DFT (PBE) gives tetragonal Rh2Fe2N (space group No. 123) a D_calc of 9.183 g/cm³, a mean NN distance of 2.112 angstrom, a lattice parameter a of 3.883 angstrom, a cell length c of 3.975 angstrom and an average distance from Rh to its 2 nearest neighbors of 2.367 angstrom.
DFT (PBEsol) gives cubic RuSi2 (space group No. 225) a D_calc of 5.849 g/cm³, a mean NN distance of 2.438 angstrom, a lattice parameter a of 5.631 angstrom and an average distance from Ru to its 8 nearest neighbors of 2.438 angstrom.